Computed values

r2SCAN gives a Ga atom (bonded to 4 O; 3.18 Å from the defect) at interstitial H (charge +1; as a hydroxyl; nearest metals Ga at 2.3 Å, Ga at 2.8 Å, Ga at 2.9 Å, Zn at 2.9 Å and Ga at 3.1 Å) in gallium zinc oxide (amorphous, 5 Ga per 1 Zn) (remark: such values missed their lab check; a learned potential made the glass) a ⁷¹Ga quadrupolar coupling constant C_Q of -20.2 MHz and an EFG asymmetry parameter η of 0.37.
HSE06 on r2SCAN geometries gives a Ga atom (bonded to 4 O; to 5 O without the defect; 2.22 Å from the defect) at an O vacancy (charge +2; the missing O was bonded to 2 In and 1 Ga; nearest metals Ga at 2.2 Å, In at 2.5 Å, Ga at 2.5 Å, In at 2.9 Å and In at 3.5 Å) in indium gallium oxide (amorphous, 1 In per 2 Ga) (remark: such values missed their lab check; a learned potential made the glass) a ⁷¹Ga quadrupolar coupling constant C_Q of 21.0 MHz.
r2SCAN predicts that a Ga atom (bonded to 4 O; 2.49 Å from the defect) at an O vacancy (charge +2; the missing O was bonded to 1 Ga and 3 Zn; nearest metals Zn at 1.8 Å, Zn at 2.1 Å, Zn at 2.3 Å, Ga at 2.5 Å and Zn at 3.2 Å) in gallium zinc oxide (amorphous, 1 Ga per 5 Zn) (remark: such values missed their lab check; a learned potential made the glass) has a ⁷¹Ga quadrupolar coupling constant C_Q of 18.1 MHz and an EFG asymmetry parameter η of 0.54.
LAK on r2SCAN geometries gives a Ga atom (bonded to 5 O; 3.19 Å from the defect) at an O vacancy (charge 0; the missing O was bonded to 3 Ga; nearest metals Ga at 1.4 Å, Ga at 1.5 Å, Ga at 2.8 Å, Ga at 3.2 Å and Ga at 3.3 Å) in non-crystalline Ga₂O₃ (remark: such values missed their lab check; a learned potential made the glass; the sign means little, as η is near 1) a ⁷¹Ga quadrupolar coupling constant C_Q of -14.1 MHz.
LAK on r2SCAN geometries predicts that a Ga atom (bonded to 4 O; 3.45 Å from the defect) at an O vacancy holding one H (charge +1; as H on metal; the missing O was bonded to 2 In and 2 Ga; nearest metals Ga at 2.1 Å, In at 2.2 Å, Ga at 2.4 Å, In at 2.9 Å and In at 3.4 Å) in indium gallium oxide (amorphous, 1 In per 1 Ga) (remark: such values missed their lab check; a learned potential made the glass; the structure isn't a minimum in HSE06) has a ⁷¹Ga quadrupolar coupling constant C_Q of -20.3 MHz.
LAK on r2SCAN geometries predicts that a Ga atom (bonded to 4 O; 3.67 Å from the defect) at an O vacancy (charge 0; the missing O was bonded to 2 Ga and 2 Zn; nearest metals Ga at 1.5 Å, Zn at 1.6 Å, Zn at 2.3 Å, Ga at 2.7 Å and Ga at 3.5 Å) in In-Ga-Zn oxide (amorphous, 1:3:6 metal atomic ratio) (remark: such values missed their lab check; a learned potential made the glass; the sign means little, as η is near 1) has a ⁷¹Ga quadrupolar coupling constant C_Q of -16.4 MHz.
r2SCAN predicts that a Ga atom (bonded to 4 O at 1.82 to 1.89 Å) (the higher in coupling of 2 such) in In-Ga-Zn oxide (amorphous, 3:1:1 metal atomic ratio) (pristine structure from quench run 8) (remark: such values missed their lab check; a learned potential made the glass) has a ⁷¹Ga quadrupolar coupling constant C_Q of 14.7 MHz and an EFG asymmetry parameter η of 0.69.
HSE06 on r2SCAN geometries gives a Ga atom (bonded to 6 O; 2.79 Å from the defect) at interstitial H (charge +1; as a hydroxyl; nearest metals In at 2.5 Å, In at 2.6 Å, In at 2.8 Å, Ga at 2.8 Å and In at 3.1 Å) in amorphous In-Ga oxide (In:Ga = 2:1) (remark: such values missed their lab check; a learned potential made the glass) a ⁷¹Ga quadrupolar coupling constant C_Q of 8.7 MHz.
LAK on r2SCAN geometries gives a Ga atom (bonded to 4 O; 3.84 Å from the defect) at an O vacancy (charge +2; the missing O was bonded to 1 In, 1 Ga and 2 Zn; nearest metals In at 2.2 Å, Zn at 2.3 Å, Ga at 2.5 Å, Zn at 2.6 Å and In at 3.6 Å) in In-Ga-Zn oxide (amorphous, 3:2:1 metal atomic ratio) (remark: such values missed their lab check; a learned potential made the glass; includes a lasting rearrangement of the glass) a ⁷¹Ga quadrupolar coupling constant C_Q of 16.8 MHz.
HSE06 on r2SCAN geometries gives a Ga atom (bonded to 5 O at 1.84 to 2.23 Å) in amorphous In-Ga-Zn oxide (In:Ga:Zn = 1:4:1) (defect-free, quenched sample 8) (remark: such values missed their lab check; a learned potential made the glass) a ⁷¹Ga quadrupolar coupling constant C_Q of -24.9 MHz.
LAK on r2SCAN geometries gives a Ga atom (bonded to 4 O; 3.93 Å from the defect) at interstitial H (charge +1; as a hydroxyl; nearest metals Ga at 2.4 Å, Ga at 2.5 Å, In at 2.6 Å, Ga at 2.7 Å and In at 3.0 Å) in amorphous In-Ga-Zn oxide (In:Ga:Zn = 1:2:1) (remark: such values missed their lab check; a learned potential made the glass) a ⁷¹Ga quadrupolar coupling constant C_Q of 14.5 MHz.
LAK on r2SCAN geometries gives a Ga atom (bonded to 5 O; 3.92 Å from the defect) at an O vacancy with one H 2.1 Å away (charge -1; as H on metal; the missing O was bonded to 1 Ga and 2 Zn; the metals nearest to the vacant site are Zn at 1.4 Å, Ga at 1.6 Å, Zn at 2.8 Å, Zn at 3.4 Å and Zn at 3.6 Å) in non-crystalline InGaZnO₄ (remark: such values missed their lab check; a learned potential made the glass; metals trap two of the electrons, and in HSE06 such forms are almost never as stable as charge +1) a ⁷¹Ga quadrupolar coupling constant C_Q of 21.1 MHz.
LAK on r2SCAN geometries gives a Ga atom (bonded to 4 O; 3.82 Å from the defect) at an O vacancy holding one H (charge +1; as H on metal; the missing O was bonded to 2 In and 1 Ga; nearest metals Ga at 2.0 Å, In at 2.3 Å, In at 2.7 Å, Zn at 3.7 Å and Ga at 3.8 Å) in In-Ga-Zn oxide (amorphous, 10:1:1 metal atomic ratio) (remark: such values missed their lab check; a learned potential made the glass) a ⁷¹Ga quadrupolar coupling constant C_Q of 15.2 MHz.
LAK on r2SCAN geometries gives a Ga atom (bonded to 4 O and 1 H; to 4 O without the defect; 1.80 Å from the defect) at an O vacancy with two H 4.0 and 5.8 Å away (charge +2; as one H on metal and a hydroxyl; the missing O was bonded to 3 Ga; the metals nearest to the vacant site are Ga at 2.1 Å, Ga at 2.2 Å, Ga at 2.6 Å, Ga at 2.8 Å and Ga at 3.0 Å) in amorphous In-Ga oxide (In:Ga = 1:5) (remark: such values missed their lab check; a learned potential made the glass; includes a lasting rearrangement of the glass) a ⁷¹Ga quadrupolar coupling constant C_Q of -17.1 MHz.
r2SCAN predicts that a Ga atom (bonded to 5 O at 1.87 to 2.04 Å) in gallium zinc oxide (amorphous, 2 Ga per 1 Zn) (pristine structure from quench run 5) (remark: such values missed their lab check; a learned potential made the glass) has a ⁷¹Ga quadrupolar coupling constant C_Q of 15.9 MHz and an EFG asymmetry parameter η of 0.37.
r2SCAN gives a Ga atom (bonded to 5 O; 3.79 Å from the defect) at interstitial H (charge -1; as H on metal; nearest metals Ga at 1.6 Å, In at 1.9 Å, Ga at 2.9 Å, In at 3.3 Å and Ga at 3.4 Å) in In-Ga-Zn oxide (amorphous, 2:3:1 metal atomic ratio) (remark: such values missed their lab check; a learned potential made the glass; usually not the lowest form at this charge; includes a lasting rearrangement of the glass) a ⁷¹Ga quadrupolar coupling constant C_Q of -9.1 MHz and an EFG asymmetry parameter η of 0.44.
HSE06 on r2SCAN geometries predicts that a Ga atom (bonded to 5 O at 1.84 to 2.25 Å) in indium gallium oxide (amorphous, 3 In per 1 Ga) (pristine structure from quench run 8) (remark: such values missed their lab check; a learned potential made the glass) has a ⁷¹Ga quadrupolar coupling constant C_Q of -22.1 MHz.
HSE06 on r2SCAN geometries predicts that a Ga atom (with a share of the trapped electrons; neighbours O at 1.87, 1.89 and 1.93 Å; nearest metal Zn at 2.43 Å; 4.1 Å from the defect) at interstitial H (charge -1; as a hydroxyl; nearest metals Ga at 2.3 Å, Zn at 2.4 Å, Zn at 2.6 Å, Zn at 2.7 Å and Zn at 3.0 Å) in gallium zinc oxide (amorphous, 1 Ga per 2 Zn) (remark: such values missed their lab check; a learned potential made the glass; metals trap two of the electrons, and in HSE06 such forms are almost never as stable as charge +1; includes a lasting rearrangement of the glass) has a ⁷¹Ga quadrupolar coupling constant C_Q of -16.5 MHz and an EFG asymmetry parameter η of 0.79.
HSE06 on r2SCAN geometries gives a Ga atom (bonded to 4 O; 3.46 Å from the defect) at an O vacancy holding one H (charge +1; as H on metal; the missing O was bonded to 1 Ga and 3 Zn; nearest metals Zn at 1.7 Å, Zn at 2.0 Å, Ga at 2.1 Å, Zn at 2.9 Å and Ga at 3.4 Å) in gallium zinc oxide (amorphous, 1 Ga per 1 Zn) (remark: such values missed their lab check; a learned potential made the glass; the sign means little, as η is near 1) a ⁷¹Ga quadrupolar coupling constant C_Q of -8.8 MHz.
LAK on r2SCAN geometries predicts that a Ga atom (with a share of the trapped electrons; neighbours O at 1.90, 1.91 and 1.96 Å; nearest metal In at 2.80 Å; 1.46 Å from the defect) at an O vacancy holding one H (charge -1; as H on metal; the missing O was bonded to 1 In, 1 Ga and 1 Zn; nearest metals Ga at 1.5 Å, In at 1.8 Å, Zn at 2.1 Å, In at 3.6 Å and In at 3.6 Å) in In-Ga-Zn oxide (amorphous, 2:1:1 metal atomic ratio) (remark: such values missed their lab check; a learned potential made the glass; it may ionize in a larger cell; metals trap two of the electrons, and in HSE06 such forms are almost never as stable as charge +1) has a ⁷¹Ga quadrupolar coupling constant C_Q of -22.4 MHz and an EFG asymmetry parameter η of 0.47.